First-principles data

HSE06@PBE gives orthorhombic GaAlAs2 [Pmc21] a calculated minimum direct band gap of 1.753 eV. PBE predicts that rhombohedral Zn2SnSiO6 [R3] (+1.2% (0001) biaxial strain) has a calculated minimum direct band gap of 2.115 eV. PBE gives orthorhombic SnSi2O6 [C222] (pressure: 12 GPa) a calculated minimum direct band gap of 2.959 eV. PBE predicts that pyrochlore La2Hf2O7 has a calculated minimum direct band gap of 4.317 eV. HSE06 gives cubic perovskite SrTiO3 (+0.75% (001) biaxial strain) a calculated minimum direct band gap of 3.670 eV. Experimentally, unstrained SrTiO3 (cubic perovskite, Pm-3m) has a smallest direct gap of 3.75 eV. PBEsol gives monoclinic Cd10SSe9 [Cm] (shear strain of +1.5% between the [010] and [100] directions) a calculated minimum direct band gap of 0.470 eV. r²SCAN0 gives ferroelectric LiTaO3 (+1.5% (0001) biaxial strain) a calculated minimum direct band gap of 6.326 eV. As measured, unstrained LiTaO3 (R3c) has a smallest direct gap of 4.9 eV (298 K). HSE06@PBE gives rhombohedral Ga4Cl7 [R-3m] (pressure: 6 GPa) a calculated minimum direct band gap of 3.956 eV. PBE gives monoclinic LaYLu2O6 [Pm] a calculated minimum direct band gap of 3.538 eV. SCAN gives a sheet of SnS2 a calculated minimum direct band gap of 2.192 eV. rSCAN gives YZrNO2 [Pmma] a calculated minimum direct band gap of 1.485 eV. r²SCAN+rVV10 predicts that rhombohedral LiAgCl2 [R-3m] (uniaxial strain ε = -1% along [0001]) has a calculated minimum direct band gap of 3.561 eV. HSE06 predicts that tetragonal ScSi2TaO8 [I-4m2] (uniaxial strain ε = +2% along [001]) has a calculated minimum direct band gap of 5.442 eV. r2SCAN predicts that trigonal GeSi5C6 [P3m1] has a calculated minimum direct band gap of 3.518 eV. HSE03 predicts that trigonal Cu2InAlO4 [P-3m1] (uniaxial strain ε = +3.6% along [1-100]) has a calculated minimum direct band gap of 2.866 eV. HSE06@PBE predicts that a sheet of Ge2TeSe (+1% uniaxial strain along the shortest lattice vector) has a calculated minimum direct band gap of 1.219 eV. PW91 gives tetragonal LiAg3Cl2Br2 [P4mm] a calculated minimum direct band gap of 2.381 eV. HSE06@PBE predicts that MgZnSn2O6 [R3] (at 6 GPa) has a calculated minimum direct band gap of 4.151 eV. LDA gives rhombohedral ScAl5N6 [R3] (+3% equibiaxial strain in (11-20), other strain components zero) a calculated minimum direct band gap of 3.755 eV. HSE06@PBE predicts that trigonal InGaAlN3 [P3m1] (+0.75% (0001) biaxial strain) has a calculated minimum direct band gap of 1.606 eV. PBEsol gives Sc4AlBN6 [P3m1] a calculated minimum direct band gap of 2.473 eV. HSE06@PBE predicts that monoclinic Al2TaNbO8 [Cm] (-1.5% (001) biaxial strain) has a calculated minimum direct band gap of 5.906 eV. PBEsol gives PbSi5C6 [P3m1] (remark: doubtful: the gap is so narrow that the bands may be crossed or inverted) a calculated minimum direct band gap of 1.011 eV. HSE06@PBE predicts that alpha-Al2O3 [R-3c] has a calculated minimum direct band gap of 7.978 eV. In experiments on Al2O3 (R-3c), the band gap is 9.0 eV (sapphire).